Simulation summary

- Al₂AsSb (P4̄m2): SCAN calculated largest energy gap near the Fermi level 1.391 eV, calculated E_gap (HOMO-LUMO) 1.391 eV
- Li₆Cl₅Br (P2/m): HSE06@PBE calculated largest energy gap near the Fermi level 6.890 eV, calculated E_gap (HOMO-LUMO) 6.890 eV
- Sr2NCl (R-3m), C substituting for N, 1 in 7: HSE06@PBE (remark: doubtful) calculated largest energy gap near the Fermi level 1.384 eV
- AlB₅N₆ (P31m): r²SCANh calculated largest energy gap near the Fermi level 6.458 eV, calculated E_gap (HOMO-LUMO) 6.458 eV